4H-SiC (P63mc), Pd on Si's site, 4H polytype, hexagonal (h) Si site, charge -1, 3 unpaired electrons, no free-carrier scattering, 1e20 defects/cm³, averaged over directions by PBEsol (partly with r²SCAN force constants) + T-matrix and Boltzmann transport (remark: the same calculation in r2SCAN missed its lab check on dopants that give free carriers; the defect's scattering is probably a little low; leaves out scattering by the defect's spin or reorientation; from a small supercell, whose images affect the defect strongly) => LTC at 300 K with a 20 nm boundary MFP 24.4 W m-1 K-1, LTC at 300 K with a 100 nm boundary MFP 50.9 W m-1 K-1, LTC at 300 K with a 1000 nm boundary MFP 81.9 W m-1 K-1